Relaxed structures from a DFT study of interstitial Na at the intrinsic stacking fault on (111) in AlN (F-43m)

They can include metastable forms, forms that only their symmetry keeps from distorting, and reference structures, such as a clean host or a free molecule. Many lattices were held, and may come from another functional. Learned potentials proposed many of the starting structures, and made any amorphous part.

A periodic cell with the fault and a point defect at one site (132 Al, 132 N and 1 Na atoms, charge +1), relaxed in r2SCAN:
265
Lattice="9.2651 -5.3492 0 0 10.6984 0 0 0 27.6933" pbc="T T T"
Al 7.716 -2.677 0.014
Al 3.084 -0.002 0.012
Al 6.172 -0.002 0.014
Al 9.261 -0.002 0.014
Al 1.54 2.672 0.012
Al 4.628 2.673 0.015
Al 7.716 2.672 0.014
Al 3.084 5.347 0.014
Al 6.172 5.347 0.014
Al 9.261 5.347 0.012
Al 1.54 8.021 0.015
Al 4.628 8.022 0.014
N 7.717 -2.675 1.911
N 3.084 -0.001 1.907
N 6.173 0 1.911
N 9.262 -0.001 1.911
N 1.541 2.672 1.907
N 4.63 2.674 1.911
N 7.718 2.674 1.911
N 3.086 5.348 1.911
N 6.174 5.349 1.911
N 9.263 5.349 1.907
N 1.541 8.022 1.911
N 4.629 8.023 1.911
Al 9.262 -3.567 2.525
Al 4.628 -0.891 2.524
Al 7.718 -0.892 2.528
Al 3.085 1.782 2.525
Al 6.174 1.782 2.528
Al 9.262 1.782 2.528
Al 1.541 4.454 2.524
Al 4.63 4.457 2.528
Al 7.72 4.458 2.524
Al 3.086 7.131 2.528
Al 6.173 7.132 2.528
Al 1.541 9.806 2.525
N 6.174 -3.564 4.429
N 9.264 -3.566 4.424
N 1.543 -0.891 4.424
N 4.625 -0.888 4.422
N 7.717 -0.891 4.429
N 3.086 1.783 4.424
N 6.177 1.785 4.429
N 1.543 4.45 4.422
N 4.633 4.458 4.429
N 7.725 4.461 4.422
N -0.001 7.13 4.429
N 3.086 7.13 4.429
Al 7.721 -4.456 5.038
Al 6.166 -1.778 5.034
Al 9.262 -1.785 5.038
Al 1.542 0.891 5.038
Al 4.63 0.894 5.038
Al 7.72 0.892 5.047
Al 3.088 3.564 5.038
Al 6.185 3.572 5.034
Al 1.543 6.23 5.034
Al 4.631 6.241 5.047
Al 0.001 8.916 5.038
Al 3.085 8.916 5.038
N 7.722 -4.448 6.943
N 6.151 -1.768 6.932
N 9.257 -1.79 6.943
N 1.543 0.892 6.94
N 4.629 0.902 6.943
N 3.095 3.56 6.943
N 6.201 3.581 6.932
N 1.543 6.212 6.932
N 0.009 8.913 6.943
N 3.078 8.913 6.943
N 7.72 0.892 6.952
N 4.632 6.241 6.952
Al 7.689 -2.656 7.519
Al 4.663 2.693 7.519
Al 1.543 7.988 7.519
Al 0 0.001 7.551
Al 3.087 0.001 7.551
Al 6.168 0.01 7.563
Al 9.26 -0.011 7.563
Al 1.544 2.674 7.551
Al 7.732 2.677 7.563
Al 3.092 5.338 7.563
Al 6.183 5.359 7.563
Al 4.62 8.026 7.563
N 7.611 -2.611 9.42
N 4.741 2.738 9.42
N 1.543 7.897 9.42
N 0.002 0.002 9.46
N 3.084 0.002 9.46
N 6.156 0.025 9.466
N 9.253 -0.03 9.466
N 1.544 2.671 9.46
N 7.752 2.68 9.466
N 3.099 5.32 9.466
N 6.196 5.374 9.466
N 4.6 8.029 9.466
Al 9.075 -3.456 10.009
Al 3.276 1.893 10.009
Al 1.543 9.588 10.008
Al 4.627 -0.888 10.099
Al 7.686 -0.855 10.097
Al 9.25 1.735 10.097
Al 6.224 1.795 10.097
Al 1.544 4.453 10.099
Al 4.666 4.494 10.097
Al 7.725 4.461 10.099
Al 3.101 7.085 10.097
Al 6.128 7.145 10.097
Na 1.544 0.891 10.731
N 6.172 -3.562 11.987
N 9.261 -3.565 11.989
N 4.628 -0.89 11.993
N 7.714 -0.891 11.987
N 3.09 1.785 11.99
N 6.179 1.787 11.987
N 1.542 4.454 11.993
N 4.636 4.459 11.987
N 7.722 4.459 11.993
N 0 7.127 11.987
N 3.085 7.127 11.987
N 1.542 9.803 11.989
Al 6.171 -1.781 12.629
Al 9.258 -1.777 12.631
Al 4.639 0.892 12.631
Al 7.719 0.891 12.63
Al 3.092 3.573 12.631
Al 6.179 3.568 12.629
Al 9.26 3.558 12.631
Al 1.542 6.236 12.629
Al 4.631 6.241 12.63
Al 7.711 6.241 12.631
Al 3.09 8.907 12.631
Al 1.543 0.892 12.859
N 7.722 -4.456 14.512
N 6.172 -1.783 14.508
N 9.262 -1.789 14.512
N 4.626 0.893 14.512
N 7.718 0.89 14.506
N 3.086 3.561 14.512
N 6.175 3.566 14.507
N 1.541 6.238 14.508
N 4.63 6.24 14.506
N 0.001 8.917 14.512
N 3.082 8.916 14.512
N 1.542 0.891 14.644
Al 4.63 -0.893 15.141
Al 7.716 -0.891 15.138
Al 6.177 1.783 15.138
Al 9.262 1.779 15.137
Al 1.541 4.457 15.141
Al 4.632 4.458 15.137
Al 7.718 4.456 15.14
Al 3.086 7.128 15.138
Al 6.171 7.132 15.137
Al 9.235 -3.551 15.187
Al 3.113 1.798 15.188
Al 1.541 9.774 15.188
N 9.254 -3.564 17.047
N 4.628 -0.893 17.018
N 7.717 -0.893 17.015
N 3.092 1.786 17.048
N 6.173 1.781 17.015
N 9.261 1.781 17.015
N 1.54 4.455 17.018
N 4.629 4.456 17.015
N 7.718 4.456 17.018
N 3.085 7.13 17.015
N 6.173 7.13 17.015
N 1.541 9.796 17.048
Al 6.174 -1.786 17.643
Al 7.717 0.89 17.642
Al 6.172 3.564 17.643
Al 1.54 6.24 17.643
Al 4.629 6.239 17.642
Al 9.26 -1.778 17.655
Al 1.541 0.89 17.658
Al 4.636 0.887 17.655
Al 3.086 3.571 17.655
Al 9.256 3.559 17.655
Al 7.71 6.236 17.655
Al 3.09 8.908 17.656
N 6.174 -1.786 19.53
N 9.261 -1.782 19.538
N 1.54 0.889 19.542
N 4.631 0.887 19.538
N 7.716 0.889 19.529
N 3.084 3.567 19.538
N 6.171 3.563 19.53
N 9.258 3.562 19.538
N 1.54 6.24 19.53
N 4.628 6.238 19.529
N 7.714 6.236 19.538
N 3.087 8.912 19.538
Al 7.717 -2.677 20.167
Al 3.085 -0.003 20.17
Al 6.175 -0.004 20.166
Al 9.261 0.001 20.166
Al 1.54 2.674 20.17
Al 4.628 2.672 20.167
Al 7.714 2.671 20.166
Al 3.084 5.35 20.166
Al 6.17 5.345 20.166
Al 9.259 5.346 20.17
Al 1.54 8.022 20.167
Al 4.631 8.02 20.166
N 7.717 -2.677 22.054
N 3.084 -0.003 22.056
N 6.173 -0.003 22.054
N 9.261 -0.001 22.053
N 1.539 2.672 22.056
N 4.628 2.672 22.054
N 7.715 2.671 22.053
N 3.084 5.348 22.054
N 6.171 5.346 22.053
N 9.26 5.346 22.056
N 1.54 8.021 22.054
N 4.629 8.021 22.053
Al 9.26 -3.569 22.683
Al 4.629 -0.895 22.682
Al 7.717 -0.894 22.682
Al 3.084 1.78 22.683
Al 6.172 1.78 22.682
Al 9.26 1.781 22.682
Al 1.54 4.456 22.682
Al 4.627 4.455 22.682
Al 7.715 4.454 22.682
Al 3.084 7.13 22.682
Al 6.173 7.129 22.682
Al 1.539 9.804 22.683
N 9.26 -3.568 24.572
N 4.628 -0.894 24.572
N 7.717 -0.894 24.572
N 3.084 1.781 24.572
N 6.172 1.78 24.572
N 9.26 1.781 24.572
N 1.54 4.456 24.572
N 4.628 4.455 24.572
N 7.716 4.455 24.572
N 3.084 7.13 24.572
N 6.172 7.13 24.572
N 1.539 9.804 24.572
Al 6.173 -1.786 25.195
Al 9.26 -1.785 25.195
Al 1.539 0.889 25.194
Al 4.628 0.889 25.195
Al 7.716 0.889 25.195
Al 3.084 3.564 25.195
Al 6.172 3.564 25.195
Al 9.26 3.564 25.195
Al 1.54 6.239 25.195
Al 4.628 6.238 25.195
Al 7.716 6.238 25.195
Al 3.084 8.913 25.195
N 6.172 -1.785 27.088
N 9.26 -1.785 27.088
N 1.54 0.889 27.086
N 4.628 0.89 27.088
N 7.717 0.889 27.088
N 3.084 3.564 27.088
N 6.172 3.564 27.088
N 9.261 3.564 27.088
N 1.54 6.238 27.088
N 4.628 6.239 27.088
N 7.716 6.239 27.088
N 3.084 8.913 27.088

A periodic cell with the fault and a point defect at one site (132 Al, 132 N and 1 Na atoms, charge +1), relaxed in r2SCAN:
265
Lattice="9.2651 -5.3492 0 0 10.6984 0 0 0 27.6933" pbc="T T T"
Al 9.263 -5.348 0.025
Al 4.631 -2.673 0.025
Al 7.719 -2.673 0.024
Al 3.086 0.002 0.026
Al 6.175 0.001 0.025
Al 9.263 0.002 0.024
Al 1.542 2.676 0.025
Al 4.63 2.676 0.025
Al 7.718 2.676 0.024
Al 3.086 5.351 0.024
Al 6.174 5.351 0.024
Al 1.542 8.026 0.025
N 9.263 -5.348 1.916
N 4.631 -2.672 1.917
N 7.719 -2.673 1.916
N 3.086 0.002 1.918
N 6.174 0.001 1.917
N 9.263 0.002 1.916
N 1.542 2.677 1.917
N 4.63 2.676 1.917
N 7.718 2.676 1.916
N 3.086 5.352 1.916
N 6.174 5.351 1.916
N 1.542 8.026 1.917
Al 6.175 -3.564 2.54
Al 9.264 -3.565 2.541
Al 1.542 -0.89 2.542
Al 4.63 -0.89 2.543
Al 7.719 -0.89 2.541
Al 3.086 1.785 2.543
Al 6.174 1.784 2.541
Al 9.262 1.785 2.54
Al 1.542 4.46 2.54
Al 4.63 4.46 2.54
Al 7.718 4.459 2.54
Al 3.086 7.135 2.541
N 6.175 -3.564 4.435
N 9.264 -3.565 4.435
N 1.542 -0.889 4.437
N 4.63 -0.889 4.437
N 7.719 -0.89 4.435
N 3.086 1.785 4.437
N 6.173 1.784 4.435
N 9.262 1.786 4.435
N 1.542 4.461 4.435
N 4.629 4.461 4.434
N 7.718 4.459 4.435
N 3.086 7.136 4.435
Al 7.719 -4.456 5.054
Al 3.086 -1.78 5.059
Al 6.175 -1.781 5.057
Al 9.264 -1.781 5.054
Al 1.542 0.893 5.059
Al 4.629 0.893 5.059
Al 7.717 0.893 5.054
Al 3.086 3.569 5.056
Al 6.173 3.568 5.054
Al 9.262 3.568 5.056
Al 1.542 6.245 5.054
Al 4.63 6.244 5.054
N 7.72 -4.457 6.95
N 3.086 -1.779 6.958
N 6.175 -1.782 6.954
N 1.543 0.893 6.957
N 4.628 0.892 6.957
N 7.716 0.893 6.951
N -0.001 3.567 6.95
N 3.086 3.569 6.954
N 6.172 3.567 6.95
N 9.262 3.568 6.954
N 1.542 6.245 6.95
N 4.63 6.245 6.95
Al 9.263 -5.348 7.571
Al 4.63 -2.672 7.571
Al 7.721 -2.674 7.567
Al 3.086 0.002 7.579
Al 6.174 0.001 7.571
Al 9.263 0.002 7.562
Al 1.543 2.676 7.571
Al 4.629 2.676 7.571
Al 7.716 2.675 7.567
Al 3.086 5.353 7.567
Al 6.174 5.351 7.562
Al 1.541 8.027 7.571
N 9.263 -5.349 9.473
N 4.631 -2.671 9.474
N 7.721 -2.674 9.466
N 3.086 0.002 9.487
N 6.173 0.001 9.474
N 9.262 0.002 9.457
N 1.543 2.677 9.473
N 4.628 2.677 9.473
N 7.715 2.675 9.466
N 3.085 5.355 9.466
N 6.174 5.351 9.456
N 1.541 8.027 9.473
Al 9.263 -3.565 10.087
Al 4.633 -0.891 10.095
Al 7.724 -0.89 10.075
Al 3.085 1.788 10.095
Al 6.173 1.785 10.087
Al 9.259 1.78 10.075
Al 1.539 4.465 10.075
Al 4.632 4.465 10.075
Al 7.712 4.459 10.075
Al 3.086 7.136 10.087
Al 6.177 7.129 10.075
Al 1.538 9.807 10.095
N 4.64 -0.895 12.01
N 7.732 -0.891 11.973
N 0.001 1.783 11.991
N 3.085 1.797 12.01
N 6.17 1.783 11.991
N 9.253 1.774 11.973
N 1.536 4.473 11.973
N 4.635 4.473 11.973
N 7.704 4.458 11.973
N 3.085 7.138 11.991
N 6.182 7.123 11.973
N 1.531 9.803 12.01
Al 6.207 -1.8 12.568
Al 1.539 0.895 12.612
Al 4.632 0.895 12.612
Al 7.713 0.885 12.602
Al 9.229 3.549 12.567
Al 0.007 3.568 12.602
Al 3.085 3.606 12.568
Al 6.164 3.568 12.602
Al 7.723 6.234 12.602
Al 1.536 6.251 12.602
Al 4.635 6.251 12.602
Al 3.085 8.914 12.612
N 3.085 -1.763 14.515
N 6.27 -1.837 14.454
N 1.558 0.884 14.515
N 4.614 0.884 14.515
N 7.699 0.87 14.496
N 9.166 3.512 14.454
N 0.027 3.563 14.496
N 6.144 3.563 14.496
N 3.086 3.68 14.454
N 7.737 6.219 14.496
N 1.531 6.271 14.496
N 4.64 6.271 14.496
Al 4.791 -0.983 15.022
Al 3.086 1.972 15.022
Al 1.38 9.715 15.021
Al 7.759 -0.902 15.12
Al 0.003 1.782 15.122
Al 6.169 1.782 15.122
Al 9.231 1.755 15.12
Al 7.677 4.448 15.12
Al 1.531 4.501 15.12
Al 4.64 4.501 15.12
Al 3.086 7.14 15.122
Al 6.205 7.104 15.12
Na 3.085 0.002 15.979
N 9.247 -3.555 17.009
N 4.663 -0.909 17
N 7.723 -0.891 17.002
N 3.087 1.823 17.001
N 6.191 1.794 17.009
N 9.259 1.781 17.002
N 1.541 4.464 17.002
N 4.631 4.464 17.002
N 7.714 4.458 17.002
N 3.086 7.115 17.009
N 6.178 7.13 17.002
N 1.509 9.789 17.001
Al 6.195 -1.793 17.645
Al 9.263 -1.774 17.635
Al 7.725 0.889 17.635
Al 3.086 3.592 17.645
Al 6.174 3.576 17.635
Al 9.242 3.556 17.645
Al 1.535 6.239 17.635
Al 4.637 6.239 17.635
Al 7.712 6.238 17.635
Al 1.484 0.927 17.689
Al 4.689 0.927 17.688
Al 3.086 8.849 17.688
N 6.179 -1.784 19.529
N 1.539 0.895 19.547
N 4.634 0.894 19.547
N 7.718 0.89 19.523
N 0.001 3.568 19.523
N 3.086 3.572 19.529
N 6.172 3.567 19.522
N 9.259 3.565 19.529
N 1.54 6.244 19.523
N 4.632 6.244 19.523
N 7.72 6.239 19.523
N 3.086 8.913 19.547
Al 4.64 -2.678 20.174
Al 7.724 -2.676 20.164
Al 3.086 0.001 20.177
Al 6.183 -0.004 20.174
Al 9.263 0.001 20.162
Al 1.543 2.686 20.175
Al 4.63 2.686 20.174
Al 7.713 2.673 20.164
Al 9.254 5.345 20.175
Al 3.086 5.357 20.164
Al 6.175 5.35 20.162
Al 1.533 8.021 20.174
N 7.721 -2.675 22.048
N 9.263 0.001 22.047
N 7.716 2.674 22.048
N 3.086 5.353 22.048
N 6.175 5.35 22.047
N 4.633 -2.674 22.054
N 3.087 0.001 22.056
N 6.176 0 22.054
N 1.543 2.678 22.055
N 4.63 2.678 22.054
N 9.262 5.349 22.054
N 1.54 8.025 22.054
Al 6.178 -3.566 22.686
Al 9.264 -3.565 22.688
Al 4.632 -0.891 22.69
Al 7.721 -0.892 22.686
Al 3.086 1.785 22.69
Al 6.174 1.784 22.687
Al 9.26 1.783 22.686
Al 1.543 4.462 22.686
Al 4.63 4.462 22.686
Al 7.716 4.457 22.686
Al 3.086 7.134 22.687
Al 1.541 9.808 22.69
N 6.176 -3.565 24.571
N 9.264 -3.565 24.572
N 1.542 -0.891 24.573
N 4.631 -0.89 24.574
N 7.72 -0.891 24.571
N 3.086 1.784 24.573
N 6.174 1.784 24.572
N 9.262 1.784 24.571
N 1.542 4.46 24.571
N 4.63 4.46 24.571
N 7.718 4.458 24.571
N 3.086 7.134 24.572
Al 7.719 -4.457 25.202
Al 3.087 -1.782 25.204
Al 6.176 -1.782 25.203
Al 9.264 -1.782 25.202
Al 1.542 0.893 25.204
Al 4.631 0.893 25.204
Al 7.719 0.892 25.202
Al 3.086 3.568 25.203
Al 6.174 3.567 25.202
Al 9.262 3.567 25.203
Al 1.542 6.243 25.202
Al 4.631 6.243 25.202
N 7.719 -4.457 27.09
N 3.086 -1.781 27.091
N 6.175 -1.782 27.09
N 9.263 -1.782 27.09
N 1.542 0.893 27.091
N 4.63 0.893 27.091
N 7.718 0.893 27.09
N 3.086 3.568 27.09
N 6.174 3.568 27.09
N 9.262 3.568 27.09
N 1.542 6.243 27.09
N 4.63 6.243 27.09

A periodic cell with the fault and a point defect at one site (132 Al, 132 N and 1 Na atoms, charge +1), relaxed in r2SCAN:
265
Lattice="9.2651 -5.3492 0 0 10.6984 0 0 0 27.6933" pbc="T T T"
Al 4.633 -2.671 0.02
Al 7.721 -2.671 0.021
Al 0 0.004 0.02
Al 3.089 0.004 0.019
Al 6.177 0.004 0.02
Al 1.544 2.679 0.02
Al 4.633 2.679 0.02
Al 7.721 2.678 0.021
Al 0 5.353 0.021
Al 3.089 5.353 0.021
Al 6.177 5.353 0.021
Al 1.545 8.027 0.02
N 4.633 -2.672 1.915
N 7.721 -2.671 1.915
N 0 0.003 1.915
N 3.089 0.003 1.913
N 6.177 0.003 1.915
N 1.544 2.678 1.915
N 4.633 2.678 1.915
N 7.721 2.678 1.915
N 0 5.352 1.915
N 3.089 5.352 1.915
N 6.177 5.352 1.915
N 1.545 8.027 1.915
Al 6.177 -3.563 2.536
Al 1.545 -0.888 2.534
Al 4.632 -0.888 2.534
Al 7.721 -0.888 2.536
Al 0 1.786 2.536
Al 3.089 1.786 2.534
Al 6.177 1.786 2.536
Al 1.544 4.461 2.536
Al 4.633 4.461 2.536
Al 7.721 4.461 2.536
Al 0 7.135 2.536
Al 3.089 7.135 2.536
N 6.177 -3.564 4.434
N 1.545 -0.888 4.43
N 4.632 -0.888 4.43
N 7.721 -0.889 4.434
N 0 1.786 4.434
N 3.089 1.785 4.43
N 6.177 1.786 4.434
N 1.544 4.46 4.434
N 4.633 4.46 4.434
N 7.721 4.461 4.434
N 0 7.135 4.434
N 3.089 7.134 4.434
Al 3.089 -1.78 5.049
Al 6.175 -1.779 5.048
Al 1.545 0.894 5.049
Al 4.633 0.894 5.049
Al 3.089 3.567 5.048
Al 0.002 8.919 5.048
Al 7.721 -4.455 5.051
Al 7.721 0.894 5.051
Al 0 3.569 5.051
Al 6.177 3.569 5.051
Al 1.544 6.243 5.051
Al 4.633 6.243 5.051
N 3.089 -1.78 6.948
N 6.172 -1.777 6.946
N 1.545 0.894 6.948
N 4.632 0.894 6.948
N 3.089 3.563 6.946
N 0.006 8.921 6.946
N 7.72 -4.454 6.952
N 9.264 -1.78 6.952
N 7.722 0.895 6.952
N 6.178 3.569 6.952
N 1.545 6.242 6.952
N 4.632 6.242 6.952
Al 4.631 -2.671 7.562
Al 7.713 -2.667 7.558
Al 0.002 0.004 7.562
Al 3.089 0.003 7.562
Al 6.175 0.004 7.562
Al 1.544 2.676 7.562
Al 4.633 2.676 7.562
Al 7.729 2.682 7.558
Al 3.089 5.343 7.558
Al 0 5.352 7.569
Al 6.177 5.352 7.569
Al 1.546 8.027 7.562
N 7.699 -2.659 9.455
N 0.004 0.011 9.467
N 3.089 0.003 9.464
N 6.174 0.011 9.467
N 1.54 2.671 9.467
N 4.638 2.671 9.467
N 7.744 2.69 9.455
N 3.089 5.326 9.455
N 0 5.352 9.473
N 6.177 5.352 9.473
N 1.553 8.026 9.467
N 4.624 8.026 9.467
Al 9.237 -3.546 10.046
Al 6.206 1.803 10.046
Al 3.089 7.102 10.046
Al 1.547 -0.887 10.078
Al 4.63 -0.887 10.078
Al 7.715 -0.881 10.085
Al 3.089 1.783 10.078
Al 1.541 4.451 10.085
Al 4.637 4.451 10.085
Al 7.728 4.469 10.085
Al 0.011 7.137 10.085
Al 6.167 7.137 10.085
N 9.17 -3.508 11.943
N 6.273 1.842 11.943
N 3.089 7.026 11.943
N 1.56 -0.879 11.996
N 4.618 -0.879 11.996
N 7.702 -0.867 11.988
N 3.089 1.768 11.996
N 1.536 4.433 11.988
N 4.642 4.433 11.988
N 7.741 4.483 11.988
N 0.029 7.141 11.988
N 6.149 7.141 11.988
Al 1.38 0.989 12.525
Al 4.798 0.99 12.524
Al 3.089 8.729 12.525
Al 6.171 -1.776 12.62
Al 9.235 -1.75 12.618
Al 7.762 0.906 12.618
Al 3.089 3.562 12.62
Al 6.208 3.599 12.618
Al 1.534 6.203 12.618
Al 4.643 6.203 12.618
Al 7.68 6.256 12.618
Al 0.007 8.922 12.62
Na 3.089 0.004 13.463
N 7.717 -4.453 14.5
N 6.193 -1.788 14.506
N 9.263 -1.777 14.5
N 1.513 0.913 14.495
N 4.665 0.913 14.495
N 7.726 0.896 14.5
N 3.089 3.587 14.506
N 6.18 3.573 14.5
N 9.25 3.561 14.506
N 1.544 6.241 14.5
N 4.634 6.241 14.5
N 3.089 8.883 14.495
Al 9.246 -3.551 15.142
Al 7.728 -0.885 15.133
Al 6.197 1.798 15.142
Al 1.539 4.465 15.133
Al 4.639 4.465 15.133
Al 7.715 4.465 15.133
Al 0 7.128 15.133
Al 3.089 7.113 15.141
Al 6.178 7.129 15.133
Al 4.69 -0.921 15.183
Al 3.089 1.853 15.184
Al 1.488 9.778 15.183
N 6.177 -3.563 17.012
N 9.263 -3.561 17.016
N 1.541 -0.89 17.033
N 4.636 -0.89 17.033
N 7.721 -0.887 17.012
N 3.089 1.791 17.033
N 6.18 1.788 17.016
N 1.544 4.461 17.012
N 4.634 4.461 17.012
N 7.722 4.462 17.012
N 0.001 7.136 17.012
N 3.089 7.134 17.016
Al 7.72 -4.454 17.644
Al 7.723 0.895 17.644
Al 0 3.572 17.644
Al 6.178 3.572 17.644
Al 1.543 6.244 17.644
Al 4.635 6.243 17.644
Al 6.187 -1.785 17.653
Al 1.538 0.899 17.654
Al 4.64 0.899 17.654
Al 3.089 3.582 17.654
Al 9.256 3.564 17.653
Al 3.089 8.912 17.654
N 7.722 -4.454 19.528
N 3.089 -1.78 19.533
N 6.18 -1.78 19.533
N 1.544 0.896 19.533
N 4.634 0.896 19.533
N 7.721 0.895 19.528
N 0.001 3.571 19.528
N 3.089 3.573 19.533
N 6.177 3.571 19.528
N 9.263 3.569 19.533
N 1.544 6.245 19.528
N 4.634 6.245 19.528
Al 9.264 -5.345 20.168
Al 4.634 -2.671 20.168
Al 7.724 -2.672 20.167
Al 3.089 0.004 20.169
Al 6.179 0.004 20.168
Al 1.544 2.68 20.168
Al 4.633 2.68 20.168
Al 7.719 2.677 20.167
Al 0.001 5.353 20.165
Al 3.089 5.356 20.167
Al 6.177 5.354 20.165
Al 1.544 8.027 20.168
N 4.633 -2.671 22.052
N 7.722 -2.671 22.052
N 0 0.004 22.052
N 3.089 0.004 22.053
N 6.177 0.004 22.052
N 1.545 2.679 22.052
N 4.633 2.679 22.052
N 7.72 2.678 22.052
N 0 5.353 22.051
N 3.089 5.354 22.052
N 6.177 5.353 22.051
N 1.544 8.028 22.052
Al 6.178 -3.562 22.684
Al 1.544 -0.888 22.684
Al 4.633 -0.888 22.684
Al 7.722 -0.888 22.684
Al 0.001 1.787 22.685
Al 3.089 1.787 22.684
Al 6.177 1.787 22.685
Al 1.545 4.462 22.684
Al 4.633 4.462 22.684
Al 7.721 4.461 22.684
Al 0 7.136 22.684
Al 3.089 7.137 22.685
N 6.177 -3.562 24.571
N 1.544 -0.888 24.572
N 4.633 -0.888 24.572
N 7.721 -0.888 24.571
N 0 1.787 24.572
N 3.089 1.787 24.572
N 6.177 1.787 24.572
N 1.545 4.462 24.571
N 4.633 4.462 24.571
N 7.721 4.462 24.571
N 0 7.136 24.571
N 3.089 7.136 24.572
Al 7.721 -4.454 25.199
Al 3.089 -1.779 25.199
Al 6.177 -1.779 25.199
Al 1.545 0.896 25.199
Al 4.633 0.896 25.199
Al 7.721 0.895 25.199
Al 0 3.57 25.199
Al 3.089 3.57 25.199
Al 6.177 3.57 25.199
Al 1.544 6.245 25.199
Al 4.633 6.245 25.199
Al 0 8.919 25.199
N 7.721 -4.454 27.09
N 3.089 -1.779 27.089
N 6.177 -1.779 27.09
N 1.544 0.896 27.089
N 4.633 0.896 27.089
N 7.721 0.896 27.09
N 0 3.57 27.09
N 3.089 3.57 27.09
N 6.177 3.57 27.09
N 1.544 6.245 27.09
N 4.633 6.245 27.09
N 0 8.919 27.09
